Calculated properties

formula	symmetry	system	method	remark	result
MgTi₃Co₄	R3̄m	point defect Pd_Co (next to 6 Co, 1 Mg and 7 Ti), 1 out of 16	N12	doubtful: it includes the strain energy of another functional's geometry	substitution energy 0.14 eV
RbNa₄I₅	C2/m	-	PBEsol	-	average volume per atom 35.8 Å^3/atom